Simulation summary

| formula | symmetry | method | remark | result |
|---|---|---|---|---|
| Rb2Mn3F12 | C2/m | DFT (PBE) | - | largest atom-resolved magnetic moment 3.03 μ_B; volume magnetization μ<sub>0M</sub> 0.43 T; energetic preference for ferromagnetism over the lowest-lying alternative ordering 5 meV per magnetic atom |
| Rb3Mn2Br7 | P63 | r²SCAN+U+rVV10 | the magnetic order is undecided | largest atom-resolved magnetic moment 4.56 μ_B; volume magnetization μ<sub>0M</sub> 0.00 T; energetic preference for ferromagnetism over the lowest-lying alternative ordering -9 meV per magnetic atom |
| GdLuO<sub>3</sub> | No. 148 | DFT (PBE) | - | largest atom-resolved magnetic moment 6.78 μ_B; volume magnetization μ<sub>0M</sub> 0.00 T; energetic preference for ferromagnetism over the lowest-lying alternative ordering -5 meV per magnetic atom |
| Pb2CoTiO6 | I4mm | r²SCAN+U | the magnetic order is undecided | largest atom-resolved magnetic moment 2.79 μ_B; volume magnetization μ<sub>0M</sub> 0.00 T; abs(P(E<sub>F</sub>)) 0.0 %; energetic preference for ferromagnetism over the lowest-lying alternative ordering -3 meV per magnetic atom |
| Co<sub>2</sub>Cs<sub>2</sub>O<sub>5</sub> | No. 64 | DFT (r2SCAN) | - | largest atom-resolved magnetic moment 2.64 μ_B; volume magnetization μ<sub>0M</sub> 0.00 T; energetic preference for ferromagnetism over the lowest-lying alternative ordering -585 meV per magnetic atom |
| Rb2CrF6 | I4/mmm | DFT (PBE) | - | largest atom-resolved magnetic moment 1.57 μ_B; volume magnetization μ<sub>0M</sub> 0.00 T; energetic preference for ferromagnetism over the lowest-lying alternative ordering 0.0 meV per magnetic atom |
| NiO<sub>10</sub>Sb<sub>2</sub>Si<sub>2</sub> | No. 2 | r²SCAN+U | the magnetic order is undecided | largest atom-resolved magnetic moment 1.71 μ_B; volume magnetization μ<sub>0M</sub> 0.00 T; energetic preference for ferromagnetism over the lowest-lying alternative ordering 0.0 meV per magnetic atom |
| nickel phosphorus triselenide | No. 12 | r²SCAN+rVV10 | - | largest atom-resolved magnetic moment 1.32 μ_B; volume magnetization μ<sub>0M</sub> 0.00 T; energetic preference for ferromagnetism over the lowest-lying alternative ordering -63.2 meV per magnetic atom |
| Cl<sub>6</sub>CoCsW | No. 51 | r²SCAN+U+rVV10 | - | largest atom-resolved magnetic moment 2.67 μ_B; volume magnetization μ<sub>0M</sub> 0.00 T; energetic preference for ferromagnetism over the lowest-lying alternative ordering -193 meV per magnetic atom |
| Ac<sub>3</sub>FeSb<sub>6</sub> | No. 21 | DFT (r2SCAN) | - | largest atom-resolved magnetic moment 2.96 μ_B; volume magnetization μ<sub>0M</sub> 0.00 T; abs(P(E<sub>F</sub>)) 0.0 %; energetic preference for ferromagnetism over the lowest-lying alternative ordering -131 meV per magnetic atom |
| N<sub>2</sub>TaU | No. 187 | DFT (r2SCAN) | - | largest atom-resolved magnetic moment 1.94 μ_B; volume magnetization μ<sub>0M</sub> 0.64 T; abs(P(E<sub>F</sub>)) 39 %; energetic preference for ferromagnetism over the lowest-lying alternative ordering 11.1 meV per magnetic atom |
| CuGdS<sub>2</sub> | No. 14 | DFT (r2SCAN) | - | largest atom-resolved magnetic moment 6.97 μ_B; volume magnetization μ<sub>0M</sub> 0.00 T; energetic preference for ferromagnetism over the lowest-lying alternative ordering -1 meV per magnetic atom |